Computed values

| Formula | Case | Functional | Remark | net Bader charge on K in the relaxed resting position [e] | Atomic volume of K at its relaxed site from Bader analysis [Å³] | K magmom, relaxed site [μ_B] | Shortest interatomic distance from K after relaxation [Å] |
|---|---|---|---|---|---|---|---|
| interstitially incorporated K in amorphous Ru37Ta37N26 | relaxed from the largest voids, mean over sites | r²SCAN | a learned potential made the glass | 0.65 | 14.0 | 0 | 2.47 |